1. ZnGa3ON3 (P1), (1 0 0)-oriented surface: r2SCAN+rVV10 surface energy 1.9 J/m2